DFT results

| Compound | Space group | System | Theory | Remark | Result |
|---|---|---|---|---|---|
| ScAgHfS4 | Imma | - | SCAN | doubtful: it includes the strain energy of another functional's geometry | heat of formation -1.6 eV per atom |
| cubic CaAgRhH<sub>6</sub> (calcium silver rhodium hydride) | F-43m | Mn<sub>Rh</sub> center, 1 out of 4 | B1WC | - | computed energy of the lowest unoccupied state relative to the highest occupied state 2.076 eV; total spin moment per cell 2 μ_B; largest single-site spin moment (m<sub>max</sub>) 2.062 μ_B |
| Y3NiIn5 | P-62m | - | PET-OMat-S (machine-learned potential) | - | average volume per atom 24 Å^3/atom |
| triclinic CsLiCdO<sub>2</sub> (cesium lithium cadmium oxide) | P-1 | (0 1 0) surface, slab thickness = 11.2 Å | r2SCAN+D4 | - | E<sub>vac</sub> − E<sub>CBM</sub> 2.0 eV |
| orthorhombic ordered LaPd<sub>2</sub>In<sub>0.5</sub>Al<sub>1.5</sub> | C222 | neutral In<sub>La</sub> center, vs. pure elements, 30 atoms/cell | r2SCAN+SOC | doubtful: it includes the strain energy of another functional's geometry | energy of formation 2.5 eV |
| rhombohedral Ni-Zn-Ga compound Ni<sub>3</sub>Zn<sub>3</sub>Ga | R-3m | - | PBEsol | - | density of states N(E) averaged over approximately E<sub>F</sub> ± 0.4 eV 0.445 states/eV per atom |
| Sc4AsS3 | I4/mmm | (100) surface, 13.1 Å film | PBEsol | - | computed bandgap energy 0.0 eV |
| MgFeIr2 | Fm-3m | (110) surface, 8.5 Å film | rVV10 | - | surface formation energy 2.1 J/m2 |